Calculated properties

crystal & symmetry & system & method & remark & result \\
\hline
orthorhombic Al2 In1 N4 Sc1 & Pmm2, no. 25 & neutral missing nitrogen atom (site 1 of 4), supercell size: 32 atoms & r2SCAN & - & mean outward displacement of first-shell atoms from the defect site 0.052 Å; maximum displacement of a host atom from its unrelaxed position 0.199 Å \\
tetragonal Al2 Co3 Nb1(1 1 0) slab & P4/mmm, no. 123 & d_slab = 7.8 Å & r²SCAN+rVV10 & - & electronic density of states near the Fermi level (within about 0.2 eV) 0.879 states/eV per atom \\
cubic Ba1 Co1 O6 Sr1 V1 & F4̄3m, no. 216 & - & PET-OMat-S (machine-learned potential) & - & G_VRH 87.12 GPa; Young's modulus E in the Hill approximation 201.5 GPa; ω_max(Γ) of the simulation cell 659.0 cm-1; Poisson's ratio from the Hill-averaged bulk and shear moduli 0.156; longitudinal wave velocity of the polycrystalline aggregate 5.969 km s⁻¹; polycrystalline transverse sound velocity 3.809 km s⁻¹ \\
monoclinic Ba1 In4 Sb2(0 1 0) slab & C2/m, no. 12 & d_slab = 7.6 Å & HSE06 & doubtful: it includes the strain energy of another functional's geometry & γ_surf 0.3 J/m² \\
orthorhombic Br2 Cu1 Li4 N1(1 0 0) slab & Immm, no. 71 & d_slab = 9.1 Å & WC & - & vacuum work function 3.1 eV \\
hexagonal Co4 Ni1 Pd1 & P6̄m2, no. 187 & - & PBEsol & - & C13 133.3 GPa; C33 412.8 GPa; C44 87.84 GPa; highest spin magnetic moment among all atomic sites 1.775 μ_B; Poisson's ratio from the Hill-averaged bulk and shear moduli 0.296; longitudinal wave velocity of the polycrystalline aggregate 6.162 km s⁻¹ \\
La8Ag2Al & C2/m & (110) surface, 14.8 Å film & r²SCAN+SOC & - & γ_surf 0.9 J/m² \\
trigonal C3 Ge2 N3 Zr8 & P3̄m1, no. 164 & - & MS-B86bl & - & electronic density of states near the Fermi level (within about 0.4 eV) 0.294 states/eV per atom \\
Pt4ZnAl3 & I4/mmm & (100) surface, 8.0 Å film & r²SCAN+SOC & doubtful: it includes the strain energy of another functional's geometry & γ_surf 1.5 J/m² \\
monoclinic Ga5 In1 Mg6 & C2/m, no. 12 & neutral missing magnesium atom (next to 6 Ga, 2 In and 4 Mg), supercell size: 24 atoms & PBEsol & - & electronic density of states near the Fermi level (within about 0.4 eV) 0.379 states/eV per atom \\
monoclinic Co3 Ni2 Pt1 Rh2 & Cm, no. 8 & - & PET-OMat-S (machine-learned potential) & - & polycrystalline transverse sound velocity 2.834 km s⁻¹; elastic Debye temperature θD 404.5 K \\
triclinic Pb2 Se1 Sn1 Te2 & P1, no. 1 & neutral lead on the tin site (next to 1 Se and 5 Te), supercell size: 24 atoms & HSE06 & doubtful: the cells may differ in a second way, such as a distortion that only some of them made, so their differences needn't come from the stated change & computed maximum gap around the Fermi energy 0.518 eV; computed energy gap between occupied and unoccupied states 0.518 eV \\
monoclinic Ir1 P1 Zr2(0 0 1) slab & P2₁/m, no. 11 & d_slab = 7.1 Å & BEEF-vdW & doubtful: it includes the strain energy of another functional's geometry & γ_surf 1.8 J/m² \\
tetragonal Cu4 Pd1 & P4₂/m, no. 84 & lithium incorporated on the copper sublattice (site 2 of 4), site fraction 1/32 & PBEsol & - & electronic density of states near the Fermi level (within about 0.4 eV) 0.315 states/eV per atom \\
triclinic Nb1 Pt7 & P1̄, no. 2 & - & PBEsol+DMFT & - & max. long-lived d moment (PM state) 0.048 μ_B; instantaneous d-shell moment (maximum over sites) 1.692 μ_B; quasiparticle mass enhancement 1.007 \\
monoclinic Ca1 Cu1 La1 Te3(1 1 0) slab & P2₁/m, no. 11 & d_slab = 7.7 Å & PBEsol & - & electron affinity χ 3.2 eV \\
hexagonal Al6 Ca1 Cu4 Sr1 & P6/mmm, no. 191 & - & PET-OMAD-S (machine-learned potential) & - & ΔHf -0.3 eV/atom \\
tetragonal In1 La1 O1 & P4/nmm, no. 129 & - & HSE06 & - & electronic density of states near the Fermi level (within about 0.4 eV) 0.368 states/eV per atom \\
tetragonal As1 Bi1 In2(1 1 0) slab & I4̄2d, no. 122 & d_slab = 9.2 Å & HSE06 & - & computed band gap 1.0 eV \\
Ti3GaO & Cmcm & (110) surface, 11.8 Å film & LDA & - & vacuum work function 3.5 eV \\
monoclinic Mn1 Pt5 & C2/m, no. 12 & - & PBEsol+SOC & not the ground state & electronic density of states near the Fermi level (within about 0.4 eV) 1.097 states/eV per atom; highest spin magnetic moment among all atomic sites 3.691 μ_B; max. abs. orbital moment on a single atom 0.047 μ_B \\
monoclinic Cu1 Ga1 O1 S1(0 0 1) slab & P2₁/c, no. 14 & d_slab = 14.7 Å & r²SCAN+SOC & doubtful: it includes the strain energy of another functional's geometry & γ_surf 0.7 J/m² \\
hexagonal Al1 C2 Si1 Ti4 & P6̄m2, no. 187 & neutral carbon self-interstitial, 32-atom supercell, elemental reference states & PBEsol & - & defect formation enthalpy ΔHf 1.2 eV \\
Ag9Cu & P4/m & (110) surface, 18.0 Å film & HISS & - & vacuum work function 3.9 eV \\
cubic As1 Co1 Ni1(1 1 0) slab & F4̄3m, no. 216 & d_slab = 9.5 Å & PBEsol & - & electronic density of states near the Fermi level (within about 0.2 eV) 0.660 states/eV per atom \\
BaZrIr & P4/nmm & (100) surface, 11.7 Å film & r2SCAN & - & γ_surf 1.1 J/m² \\
L12 FePt3 & Pm-3m & Li substituting for Pt, 1 in 24 & PBEsol+DMFT & not the ground state & max. long-lived d moment (PM state) 2.871 μ_B; instantaneous d-shell moment (maximum over sites) 3.019 μ_B \\
tetragonal Au1 Nb2 V1(1 1 0) slab & P4/mmm, no. 123 & d_slab = 11.4 Å & r²SCAN+SOC & - & vacuum work function 4.4 eV \\
orthorhombic As1 Li2 Na1 O4(1 1 0) slab & Pmn2₁, no. 31 & d_slab = 8.4 Å & TM & doubtful: it includes the strain energy of another functional's geometry & γ_surf 0.6 J/m² \\
tetragonal Ga3 Nb1 Ti4(1 0 0) slab & I4/mmm, no. 139 & d_slab = 8.7 Å & HSE06 & doubtful: it includes the strain energy of another functional's geometry & γ_surf 2.0 J/m² \\
Cu5O8 & F-43m & - & r2SCAN & doubtful & atomic volume 10 A^3/atom \\
MgLa2Pt2Al3 & Cm & - & PET-MAD-S 1.6 (machine-learned potential) & - & lowest optical-branch frequency at the BZ center (negative for an imaginary mode) 67.14 cm-1 \\